| formula | symmetry | case | functional | D(E) averaged from about 0.2 eV below to about 0.2 eV above E$_{F}$ [states/eV per atom] |
|---|---|---|---|---|
| Ir3Ga2Al | P4/mmm | (101) surface, 8.6 Å film | DFT (r2SCAN) | 0.294 |